Crystal  System  Method  Remark  Result
Ru(0001), with a quarter layer of O in hcp hollows (2×2)  surface Ru atom (bonded to H and 9 Ru; 1.2 Å below the adsorbate-free surface's top heavy atom; one of 2 alike) beside reacted SiH4 (split into SiH2 (on Ru) and 2 × H (on Ru)), coverage 0.99 per nm²  RPBE ΔSCF on r2SCAN+rVV10 geometries  its lab check passed, but had no case like this; other products may be lower  core-level Ru 3d5/2 binding energy (from the Fermi level, calibrated to one measured line) 279.54 eV; core-level Ru 3d5/2 binding-energy shift (relative to the substrate's own line) -0.46 eV
bare molybdenum(110)  reaction [C6H17N2Si]* + Mo(NtBu)2(NMe2)2 → NMe2* + [C6H17N2Si]Mo(NtBu)2(NMe2)* (Mo(NtBu)2(NMe2)2 = bis(tert-butylimido)bis(dimethylamido)molybdenum) at a full inhibitor layer of bis(dimethylamino)dimethylsilane (bound by SiMe2(NMe2)2 → SiC6H17N2* + ½ H2; 2.0 per nm²), in-plane cell area 1.54 nm², pressure of the gas 10 Pa  transition-state theory on optB88-vdW//r2SCAN+rVV10  not checked against measurements; a higher saddle may lie on the way; from a constrained structure, not a true saddle; with estimated vibrations  log10 of the net rate per site in s⁻¹, ignoring competing reactions (150 °C) -34.9; log10 of the net rate per site in s⁻¹, ignoring competing reactions (250 °C) -29.4; log10 of the net rate per site in s⁻¹, ignoring competing reactions (350 °C) -25.8
the reaction TiCl3* → TiCl2* + Cl* on Si-terminated C49-TiSi2(021) (axes a < c < b)  -  harmonic transition-state theory on optB88-vdW//rev-vdW-DF2  the same calculation in rev-vdW-DF2 missed its lab check on barriers; the surface itself rearranges  log10 of the forward rate constant in s⁻¹ (200 °C) 8.4; log10 of the forward rate constant in s⁻¹ (300 °C) 9.2; log10 of the forward rate constant in s⁻¹ (400 °C) 9.7; log10 of the backward rate constant in s⁻¹ (300 °C, per site at unit coverages) 8.6
fluorinated α-phase Al2O3(0001) with 10.2 F per square nanometre  reaction Al(CH3)2* + F* + CH4(g) → Al(CH3)3* + HF(g) at a top Al atom (originally bonded to 3 F and 3 O), after surface restructuring, in a cell of 1.37 nm²  rev-vdW-DF2//r2SCAN+rVV10  not checked against measurements; a state may be metastable; the starting site has a lower form; the surface has many rebuilt forms, and lower ones may exist  reaction energy of the ligand's uptake 2.11 eV
InGaZnO4 in a low-density amorphous state at 5.24 g/cm³  H atom (of a hydroxyl; nearest O at 0.968 and 2.37 Å; its O has Zn at 1.99 Å (which has 4 O), In at 2.19 Å (4 O)) at interstitial H (charge -1; as a hydroxyl; nearest metals In at 2.6 Å, Zn at 2.6 Å, Ga at 3.0 Å, Ga at 3.0 Å and Ga at 3.1 Å)  r²SCAN  such values missed their lab check, which had only other elements; a learned potential made the glass; metals trap two of the electrons, and in HSE06 such forms are almost never as stable as charge +1  quadrupole coupling C_Q of ²H 0.295 MHz; field-gradient asymmetry η 0.02
amorphous In-Ga-Zn oxide (In:Ga:Zn = 1:2:1)  O atom (bonded to 1 In, 1 Ga and 2 Zn; 3.39 Å from the defect) at an O vacancy holding two H (charge 0; as two H on metals; the missing O was bonded to 1 In, 2 Ga and 1 Zn; nearest metals Zn at 1.9 Å, Ga at 2.0 Å, In at 2.2 Å, Ga at 3.0 Å and Ga at 3.2 Å)  LAK on r2SCAN geometries  such values missed their lab check; a learned potential made the glass; includes a lasting rearrangement of the glass  quadrupole coupling C_Q of ¹⁷O 3.27 MHz
dissociation of adsorbed SiH2I2 into adsorbed SiHI2 and H on the Co/Si-terminated CoSi2(110) surface  -  r2SCAN+rVV10//rev-vdW-DF2  the same calculation in rev-vdW-DF2 missed its lab check; it probably has a faster way to split; no saddle was found on the path  energy of the proposed path's top above the adsorbed reactant 0.26 eV; energy of the proposed path's top relative to the gas-phase reactant -0.80 eV
amorphous SiO2 with 4.1 OH/nm²  tricarbonyl(trimethylenemethane)ruthenium adsorbed on a full inhibitor layer of 1,2,4-triazole (bound by triazole + OH* → C2H2N3* + H2O; 3.4 per nm²), in-plane cell area 1.45 nm², pressure of the gas 10 Pa  transition-state theory on ωB97M-V//r2SCAN+rVV10  not checked against measurements; one patch of a glass that a learned potential made; the slab has a lower form; with estimated vibrations  log10 of the equilibrium fractional coverage by the intact molecule, ignoring reactions (250 °C) -8.3
gas-phase reaction BCl3 + H2S → BCl2(SH) + HCl  -  CCSD(T)//PBE0-D3(BJ)  not checked against measurements  reaction enthalpy at 298 K 6.1 kJ/mol
ligand-exchange pathway from Rh(CH2CHCH2)(CO)2 + BH3 to RhH(CO)2 + BH2CH2CHCH2 in the gas phase  -  transition-state theory with Eckart tunneling on ωB97M-V//ωB97X-D3(BJ)  not checked against measurements; in ωB97M-V at 300 °C it's limited by the products' separation, so only an upper bound; overstated, as the saddle lies below the reactants  log10 of the reaction probability per collision (100 °C, high-pressure limit) -10.3; log10 of the reaction probability per collision (200 °C, high-pressure limit) -7.6; log10 of the reaction probability per collision (300 °C, high-pressure limit) -5.8; log10 of the reaction probability per collision (400 °C, high-pressure limit) -4.6
electron-impact fragmentation of GeCl(OH)2 gas into the cation Ge(OH)2⁺ and the atomic anion Cl⁻  -  B2GP-PLYP-D3(BJ)//ωB97X-D3(BJ)  not checked against measurements  thermochemical threshold energy at 0 K 7.98 eV
Si  complex of interstitial Si and a substitutional Sn atom (Si_{i}–Sn_{Si}), total magnetic moment 1 μB for q = +1 and 0 μB for q = 0, metastable configuration at q = +1  HSE06  one charge is never the lowest (negative U); it has rearranged away from the named sites; the pair isn't bound at some charges; one vibration describes it poorly; from an extrapolated curve; such barriers missed their lab check, and real ones can be far lower  classical capture barrier from the configuration-coordinate curves (hole capture at charge 0) 0.10 eV